Relaxed structures from a DFT study of CH3CHO adsorbed on Al/Ru-terminated RuAl(110)

They can include metastable forms and reference structures, such as a clean host or a free molecule. Learned potentials proposed many of the starting structures, and made any amorphous part.

A slab (Al32C2H4ORu32), relaxed in rev-vdW-DF2 with the first 32 atoms held:
71
Lattice="10.3674 0 0 -3.4558 9.7744 0 0 0 22.5" pbc="T T F"
Ru 0.864 1.222 6
Al 3.456 1.222 6
Ru 6.048 1.222 6
Al 8.639 1.222 6
Al 0 3.665 6
Ru 2.592 3.665 6
Al 5.184 3.665 6
Ru 7.776 3.665 6
Ru -0.864 6.109 6
Al 1.728 6.109 6
Ru 4.32 6.109 6
Al 6.912 6.109 6
Al -1.728 8.553 6
Ru 0.864 8.553 6
Al 3.456 8.553 6
Ru 6.048 8.553 6
Al 0 0 8.116
Ru 2.592 0 8.116
Al 5.184 0 8.116
Ru 7.776 0 8.116
Ru -0.864 2.444 8.116
Al 1.728 2.444 8.116
Ru 4.32 2.444 8.116
Al 6.912 2.444 8.116
Al -1.728 4.887 8.116
Ru 0.864 4.887 8.116
Al 3.456 4.887 8.116
Ru 6.048 4.887 8.116
Ru -2.592 7.331 8.116
Al 0 7.331 8.116
Ru 2.592 7.331 8.116
Al 5.184 7.331 8.116
Ru 0.854 1.218 10.2
Al 3.441 1.208 10.19
Ru 6.043 1.23 10.209
Al 8.636 1.216 10.22
Al 0.006 3.677 10.215
Al 5.198 3.676 10.207
Ru 7.787 3.661 10.202
Ru -0.866 6.104 10.21
Al 1.72 6.103 10.243
Ru 4.308 6.105 10.233
Al 6.911 6.11 10.191
Ru 0.881 8.549 10.201
Ru 6.049 8.548 10.216
Al -1.729 8.555 10.213
Al 3.461 8.561 10.215
Ru 2.6 3.674 10.252
Ru 2.585 0.036 12.303
Ru 7.783 0.008 12.308
Ru -0.818 2.441 12.293
Al 1.736 2.443 12.304
Ru 4.389 2.355 12.258
Al 6.966 2.449 12.345
Al -1.652 4.876 12.32
Ru 6.134 4.903 12.293
Al 5.112 7.325 12.341
Ru 7.715 7.308 12.302
Al -0.107 7.395 12.273
Al 1.743 9.727 12.347
Al 3.618 4.785 12.38
Ru 0.89 5.011 12.424
Ru 2.498 7.345 12.388
Al 6.912 9.764 12.358
O 2.538 4.783 13.942
C 1.947 6.027 14.018
H 2.849 6.932 14.056
C 1.159 6.225 15.297
H 0.631 7.187 15.29
H 0.431 5.409 15.42
H 1.847 6.205 16.159

A slab (Al32C2H4ORu32), relaxed in rev-vdW-DF2 with the first 32 atoms held:
71
Lattice="10.3674 0 0 -3.4558 9.7744 0 0 0 22.5" pbc="T T F"
Ru 0.864 1.222 6
Al 3.456 1.222 6
Ru 6.048 1.222 6
Al 8.639 1.222 6
Al 0 3.665 6
Ru 2.592 3.665 6
Al 5.184 3.665 6
Ru 7.776 3.665 6
Ru -0.864 6.109 6
Al 1.728 6.109 6
Ru 4.32 6.109 6
Al 6.912 6.109 6
Al -1.728 8.553 6
Ru 0.864 8.553 6
Al 3.456 8.553 6
Ru 6.048 8.553 6
Al 0 0 8.116
Ru 2.592 0 8.116
Al 5.184 0 8.116
Ru 7.776 0 8.116
Ru -0.864 2.444 8.116
Al 1.728 2.444 8.116
Ru 4.32 2.444 8.116
Al 6.912 2.444 8.116
Al -1.728 4.887 8.116
Ru 0.864 4.887 8.116
Al 3.456 4.887 8.116
Ru 6.048 4.887 8.116
Ru -2.592 7.331 8.116
Al 0 7.331 8.116
Ru 2.592 7.331 8.116
Al 5.184 7.331 8.116
Ru 0.865 1.209 10.221
Al 3.449 1.202 10.186
Ru 6.038 1.227 10.236
Al 8.635 1.222 10.219
Al 0.003 3.645 10.189
Al 5.199 3.681 10.194
Ru 7.779 3.675 10.2
Ru -0.854 6.101 10.223
Al 1.746 6.115 10.193
Ru 4.328 6.113 10.217
Al 6.919 6.118 10.224
Al -1.736 8.536 10.207
Ru 0.856 8.549 10.201
Al 3.455 8.56 10.212
Ru 6.044 8.556 10.215
Ru 2.602 3.656 10.27
Ru 0.756 4.952 12.247
Ru 2.54 0.026 12.273
Ru 4.423 2.406 12.305
Ru -0.827 2.466 12.307
Al 6.977 2.45 12.308
Ru 6.013 4.898 12.298
Ru 2.584 7.332 12.302
Ru -2.599 7.359 12.322
Al -0.018 7.392 12.348
Al 1.703 9.745 12.326
Ru 4.31 9.764 12.318
Al 10.334 0.014 12.362
Al 1.733 2.486 12.401
Al 3.392 4.922 12.373
Al 8.565 4.896 12.351
Al 5.177 7.334 12.355
O 3.099 3.45 13.718
C 4.169 2.8 14.359
H 5.517 4.516 14.498
H 3.82 1.913 14.904
C 5.097 3.693 15.13
H 5.942 3.11 15.522
H 4.575 4.175 15.976

A slab (Al32C2H4ORu32), relaxed in rev-vdW-DF2 with the first 32 atoms held:
71
Lattice="10.3674 0 0 -3.4558 9.7744 0 0 0 22.5" pbc="T T F"
Ru 0.864 1.222 6
Al 3.456 1.222 6
Ru 6.048 1.222 6
Al 8.639 1.222 6
Al 0 3.665 6
Ru 2.592 3.665 6
Al 5.184 3.665 6
Ru 7.776 3.665 6
Ru -0.864 6.109 6
Al 1.728 6.109 6
Ru 4.32 6.109 6
Al 6.912 6.109 6
Al -1.728 8.553 6
Ru 0.864 8.553 6
Al 3.456 8.553 6
Ru 6.048 8.553 6
Al 0 0 8.116
Ru 2.592 0 8.116
Al 5.184 0 8.116
Ru 7.776 0 8.116
Ru -0.864 2.444 8.116
Al 1.728 2.444 8.116
Ru 4.32 2.444 8.116
Al 6.912 2.444 8.116
Al -1.728 4.887 8.116
Ru 0.864 4.887 8.116
Al 3.456 4.887 8.116
Ru 6.048 4.887 8.116
Ru -2.592 7.331 8.116
Al 0 7.331 8.116
Ru 2.592 7.331 8.116
Al 5.184 7.331 8.116
Ru 0.864 1.226 10.211
Al 3.456 1.215 10.198
Ru 6.056 1.222 10.207
Al 8.643 1.22 10.219
Al 0.009 3.672 10.202
Ru 2.6 3.669 10.242
Al 5.195 3.659 10.214
Ru 7.781 3.657 10.201
Ru -0.872 6.105 10.204
Al 1.705 6.084 10.207
Al 6.904 6.113 10.195
Ru 0.88 8.548 10.22
Al -1.726 8.557 10.205
Al 3.467 8.557 10.214
Ru 6.052 8.558 10.207
Ru 4.296 6.099 10.255
Ru 2.583 0.021 12.298
Ru 7.768 0.013 12.304
Al 1.744 2.45 12.334
Ru 4.355 2.361 12.295
Al 6.934 2.45 12.348
Ru -0.849 2.483 12.291
Al -1.71 4.912 12.333
Ru 0.803 4.916 12.348
Ru 6.12 4.902 12.294
Al 5.167 7.349 12.31
Ru 7.739 7.342 12.294
Al -0.077 7.369 12.29
Al 10.351 0.025 12.357
Al 3.625 4.749 12.375
Ru 2.542 7.321 12.367
Al 1.738 9.738 12.357
O 2.479 5.496 13.681
C 2.524 6.721 14.391
H 1.541 6.918 14.84
H 4.628 6.557 14.91
C 3.666 6.85 15.358
H 3.745 7.893 15.695
H 3.493 6.211 16.243

A slab (Al32C2H4ORu32), relaxed in rev-vdW-DF2 with the first 32 atoms held:
71
Lattice="10.3674 0 0 -3.4558 9.7744 0 0 0 22.5" pbc="T T F"
Ru 0.864 1.222 6
Al 3.456 1.222 6
Ru 6.048 1.222 6
Al 8.639 1.222 6
Al 0 3.665 6
Ru 2.592 3.665 6
Al 5.184 3.665 6
Ru 7.776 3.665 6
Ru -0.864 6.109 6
Al 1.728 6.109 6
Ru 4.32 6.109 6
Al 6.912 6.109 6
Al -1.728 8.553 6
Ru 0.864 8.553 6
Al 3.456 8.553 6
Ru 6.048 8.553 6
Al 0 0 8.116
Ru 2.592 0 8.116
Al 5.184 0 8.116
Ru 7.776 0 8.116
Ru -0.864 2.444 8.116
Al 1.728 2.444 8.116
Ru 4.32 2.444 8.116
Al 6.912 2.444 8.116
Al -1.728 4.887 8.116
Ru 0.864 4.887 8.116
Al 3.456 4.887 8.116
Ru 6.048 4.887 8.116
Ru -2.592 7.331 8.116
Al 0 7.331 8.116
Ru 2.592 7.331 8.116
Al 5.184 7.331 8.116
Ru 0.866 1.225 10.209
Al 3.456 1.227 10.205
Ru 6.061 1.219 10.22
Al 8.648 1.228 10.217
Al 0.003 3.662 10.218
Ru 2.591 3.67 10.212
Al 5.183 3.66 10.197
Ru 7.784 3.666 10.206
Ru -0.856 6.1 10.201
Al 1.738 6.119 10.207
Ru 4.329 6.113 10.241
Al 6.924 6.104 10.214
Ru 0.855 8.55 10.203
Al 3.431 8.527 10.206
Al -1.736 8.555 10.194
Ru 6.023 8.544 10.252
Ru 2.553 0.008 12.294
Al 5.101 0.042 12.286
Al 10.348 0.015 12.32
Ru 4.311 2.469 12.296
Ru 9.497 2.457 12.307
Ru 6.082 4.803 12.294
Al -1.708 4.894 12.347
Ru 0.878 4.918 12.29
Al 3.468 4.9 12.334
Ru -2.517 7.349 12.295
Al 0.023 7.35 12.332
Ru 2.532 7.37 12.349
Al 6.923 2.41 12.354
Al 1.714 2.463 12.358
Al 5.358 7.192 12.37
Ru 4.257 9.771 12.363
O 4.248 7.947 13.683
C 4.372 9.165 14.387
H 5.386 9.259 14.799
H 2.289 9.207 14.969
C 3.284 9.419 15.389
H 6.763 0.694 15.711
H 3.428 8.779 16.279

A slab (Al32C2H4ORu32), relaxed in rev-vdW-DF2 with the first 32 atoms held:
71
Lattice="10.3674 0 0 -3.4558 9.7744 0 0 0 22.5" pbc="T T F"
Ru 0.864 1.222 6
Al 3.456 1.222 6
Ru 6.048 1.222 6
Al 8.639 1.222 6
Al 0 3.665 6
Ru 2.592 3.665 6
Al 5.184 3.665 6
Ru 7.776 3.665 6
Ru -0.864 6.109 6
Al 1.728 6.109 6
Ru 4.32 6.109 6
Al 6.912 6.109 6
Al -1.728 8.553 6
Ru 0.864 8.553 6
Al 3.456 8.553 6
Ru 6.048 8.553 6
Al 0 0 8.116
Ru 2.592 0 8.116
Al 5.184 0 8.116
Ru 7.776 0 8.116
Ru -0.864 2.444 8.116
Al 1.728 2.444 8.116
Ru 4.32 2.444 8.116
Al 6.912 2.444 8.116
Al -1.728 4.887 8.116
Ru 0.864 4.887 8.116
Al 3.456 4.887 8.116
Ru 6.048 4.887 8.116
Ru -2.592 7.331 8.116
Al 0 7.331 8.116
Ru 2.592 7.331 8.116
Al 5.184 7.331 8.116
Ru 0.876 1.22 10.209
Al 3.468 1.242 10.194
Ru 6.057 1.21 10.209
Al 8.634 1.226 10.224
Al 5.17 3.639 10.199
Al -0.007 3.664 10.197
Ru 2.581 3.675 10.206
Ru 7.762 3.674 10.206
Ru -0.862 6.107 10.221
Al 1.729 6.123 10.211
Ru 4.316 6.081 10.181
Al 6.925 6.132 10.236
Ru 0.854 8.565 10.202
Al 3.456 8.557 10.232
Al -1.753 8.527 10.256
Ru 6.048 8.567 10.255
Al 5.154 7.246 12.24
Ru 2.676 0.05 12.268
Ru 4.313 2.429 12.319
Al 6.909 2.414 12.316
Ru -0.878 2.515 12.281
Al 1.724 2.458 12.329
Ru 6.01 4.817 12.268
Ru 0.857 4.88 12.29
Al 3.434 4.877 12.339
Al 8.598 4.917 12.327
Al 0.012 7.338 12.299
Ru 2.587 7.307 12.31
Al 1.808 9.762 12.327
Ru 7.827 0.019 12.353
Al 0.104 0.081 12.356
Ru 7.735 7.331 12.511
O 6.015 9.389 13.871
C 6.361 8.033 14.069
H -1.819 7.383 14.17
H 5.491 7.482 14.48
C 7.607 7.737 14.83
H -2.346 8.634 15.312
H 7.488 6.908 15.538
